Task: estimate the r²SCAN+rVV10 result for LaBaCl4 in C2/c.
Answer: Bader volume averaged over Ba sites 26.3 Å³, Bader volume averaged over La sites 21.9 Å³ and Bader volume averaged over Cl sites 31.0 Å³

Q: What does r²SCAN give for Au3Pd2Ca in P6/mmm?
A: The Bader volume averaged over Ca sites is 14.6 Å³, the Bader volume averaged over Pd sites is 18.9 Å³ and the Bader volume averaged over Au sites is 21.6 Å³.

Q: What does r²SCAN+rVV10 give for MgSnGeBr6 in P42nm?
A: The Bader volume averaged over Mg sites is 6.1 Å³, the Bader volume averaged over Sn sites is 23.1 Å³, the Bader volume averaged over Ge sites is 17.8 Å³ and the Bader volume averaged over Br sites is 38.1 Å³.

Task: estimate the r²SCAN+rVV10 result for C7H8Br2 in P-1.
Answer: Bader volume averaged over C sites 10.7 Å³, Bader volume averaged over H sites 6.7 Å³ and Bader volume averaged over Br sites 35.2 Å³

Task: estimate the r²SCAN+rVV10 result for C14H16N4O3 in P-1.
Answer: Bader volume averaged over C sites 7.8 Å³, Bader volume averaged over H sites 6.0 Å³, Bader volume averaged over O sites 16.8 Å³ and Bader volume averaged over N sites 13.1 Å³

Q: What does r²SCAN+rVV10 give for C6H8N2O in P21/c?
A: The Bader volume averaged over C sites is 9.6 Å³, the Bader volume averaged over H sites is 5.0 Å³, the Bader volume averaged over O sites is 16.6 Å³ and the Bader volume averaged over N sites is 16.3 Å³.

Q: What does r²SCAN give for Zn5CuCa6 in Cmmm?
A: The Bader volume averaged over Ca sites is 15.3 Å³, the Bader volume averaged over Cu sites is 31.9 Å³ and the Bader volume averaged over Zn sites is 32.8 Å³.

Task: estimate the r²SCAN result for ordered Cs0.4Rb0.6F in C2/m.
Answer: Bader volume averaged over Cs sites 36.7 Å³, Bader volume averaged over Rb sites 26.5 Å³ and Bader volume averaged over F sites 18.4 Å³

Q: What does r²SCAN+rVV10 give for C13H17NO4S in P21?
A: The Bader volume averaged over C sites is 9.6 Å³, the Bader volume averaged over H sites is 6.4 Å³, the Bader volume averaged over O sites is 15.9 Å³, the Bader volume averaged over N sites is 14.3 Å³ and the Bader volume averaged over S sites is 4.1 Å³.

Task: estimate the r²SCAN result for Sc4Co2RhGa in R-3m.
Answer: Bader volume averaged over Sc sites 10.9 Å³, Bader volume averaged over Co sites 20.5 Å³, Bader volume averaged over Rh sites 26.0 Å³ and Bader volume averaged over Ga sites 24.0 Å³

Task: estimate the r²SCAN result for ScBeKS3 in Cmcm.
Answer: Bader volume averaged over K sites 20.9 Å³, Bader volume averaged over Be sites 2.1 Å³, Bader volume averaged over Sc sites 9.8 Å³ and Bader volume averaged over S sites 31.7 Å³

Task: estimate the r²SCAN result for Cu3Bi in Pm-3m.
Answer: Bader volume averaged over Cu sites 13.6 Å³ and Bader volume averaged over Bi sites 21.8 Å³